Task: estimate the DFT (PBEsol) result for ordered SnS0.2Se0.8 [I4/mmm].
Answer: a-axis lattice constant 4.176 angstrom, c-axis lattice parameter 29.53 angstrom, ρ 6.074 g/cc, average nearest-neighbor distance 2.923 angstrom and shortest interatomic distance 2.867 angstrom

Task: estimate the DFT (r2SCAN) result for Ir_{In} in rock-salt InAs [Fm-3m] (1 of 16 replaced).
Answer: a-axis lattice constant 5.666 angstrom, mean dopant-site bond length (CN = 6) 2.503 angstrom and per-atom volume change ΔV/V_0 -0.955 %

Task: estimate the DFT (r2SCAN) result for Ti_{Cu} in chalcopyrite CuGaSe2 [I-42d] (1 of 8 replaced).
Answer: a-axis lattice constant 5.656 angstrom, c-axis lattice parameter 11.22 angstrom, mean dopant-site bond length (CN = 4) 2.540 angstrom and per-atom volume change ΔV/V_0 2.829 %

Q: What does rVV10 give for N_{S} (site 4 of 4) in TaWV2S8 [P-6m2] (1 of 24 replaced)?
A: The a-axis lattice constant is 3.245 angstrom, the c-axis lattice parameter is 24.40 angstrom, the mean dopant-site bond length (CN = 3) is 2.036 angstrom and the per-atom volume change ΔV/V_0 is -0.778 %.

Task: estimate the DFT (r2SCAN) result for Ge_{Ni} in Ba2NiBiO6 [Fm-3m] (1 of 4 replaced).
Answer: a-axis lattice constant 8.189 angstrom, mean dopant-site bond length (CN = 6) 1.915 angstrom and per-atom volume change ΔV/V_0 0.832 %

Task: estimate the r2SCAN+rVV10 result for Li_{Sn} in 2H-SnS2 (16.7% Li doping).
Answer: a-axis lattice constant 3.678 angstrom, c-axis lattice parameter 5.674 angstrom, mean dopant-site bond length (CN = 6) 2.531 angstrom and per-atom volume change ΔV/V_0 -3.998 %

Q: What does hybrid DFT (HSE06) give for Bi_{Sb} (site 2 of 4) in CdAl4Sb4S [Cm] (1 of 12 replaced)?
A: The a-axis lattice constant is 7.526 angstrom, the lattice constant b is 4.345 angstrom, the c-axis lattice parameter is 17.78 angstrom, the mean dopant-site bond length (CN = 4) is 2.717 angstrom and the per-atom volume change ΔV/V_0 is 0.576 %.

Task: estimate the DFT (r2SCAN) result for Au_{Zn} in ScPd2Zn3 [P6/mmm] (1 of 18 replaced).
Answer: a-axis lattice constant 5.082 angstrom, c-axis lattice parameter 4.325 angstrom, mean dopant-site bond length (CN = 8) 2.653 angstrom and per-atom volume change ΔV/V_0 0.909 %